Calculated properties

formula  space group  case  method  theoretical min. direct gap [eV]
TlO4Cl  No. 216  -  LDA  4.328
YSc2AlN4  No. 10  ε_[010] = -4.5%, uniaxial  HSE06  1.134
InAlO3  No. 155  -1% (10-10) biaxial strain  PBEsol  2.877
SnSi9  I-4  -  GLLB-SC  1.645